DFT results

Ba₃ZnNb₂O₉ [P-3m1, No. 164], Co_Zn center / r²SCAN with HSE06 band edges (remark: further charges may be stable) / number of unpaired electrons (q = +3): 2 / number of unpaired electrons (q = 0): 3 / number of unpaired electrons (q = -1): 2